Ta3W5 (space group Im-3m, no. 229), Nb-for-Ta substitution (Nb_Ta), substituted fraction x = 1/12
functional: PBEsol
substitution energy E_sub: 0.1 eV

Ti2AlO (space group P63/mmc, no. 194), neutral Ti antisite on the Al site (Ti_Al), 32-site supercell
functional: HSE06
electronic DOS in a window of about ±0.4 eV centered on the Fermi energy: 0.364 states/eV per atom

LiIn2BiSe2 (space group I-4m2, no. 119)
functional: BEEF-vdW
calculated band gap: 0.0 eV

InGaNAs (space group Pmc21, no. 26), (110) facet, thickness t = 16.4 Å
functional: r2SCAN
conduction band minimum below the vacuum level: 4.7 eV